formula	space group	case	functional	remark	calculated bandgap energy [eV]	measured
chalcopyrite CdSnAs2	I-42d	-	HSE	-	0.28	band gap = 0.26 eV (chalcopyrite, 0 K)
C4H12F4O2Te2Ge2	#2	under an applied pressure of 4.5 GPa	LC-ωPBE	-	9.26	-
RbTaCl6	#12	-	GGA-PBEsol	doubtful: it relaxed to a cell whose proportions differ from the given one's by over 8%	2.40	-
SrHfPb2O6	#216	fixed CaHfPb2O6 cell	AM05	-	2.56	-
SrAu2SnSe4	#23	under an applied pressure of 8 GPa	HSE	-	0.32	-
CsLaOTe	R3m	-	HSEsol	-	1.38	-
InGa5AsSb5	#156	-	HSE	-	0.61	-
wurtzite magnesium selenide	-	ε_[1-100] = -2.25%, uniaxial	HSE06@PBE	-	3.59	unstrained MgSe (zinc blende, F-43m): band gap = 4.05 eV (300 K)
CdZn7O8	#156	-	HSE	-	1.74	-
AgCO3	R-3c	+3% biaxial strain in the (0001) plane, other dimensions held	HSE	-	0.00	-
B11 TiAu	#129	-	optB86b-vdW	-	0.00	-
potassium niobate	#99	-	r2SCAN0	-	4.01	-
Co2PtNi	#38	-	PBEsol+DMFT	-	0.00	-
calcium metavanadate	#12	(001) plane strained biaxially by +2.4%, remaining dimensions unchanged	DD-r2SCANH	-	5.51	-
rhombohedral Bi	R-3m	+2.25% shear strain between [1-100] and [11-20]	HSE	-	0.00	unstrained Bi (R-3m): smallest direct gap = 0.01 eV (semimetal, gap at L point, approximate)
Sr2CaMgCu4Sb4	#12	-1% equibiaxial strain in (001)	HSE	-	0.00	-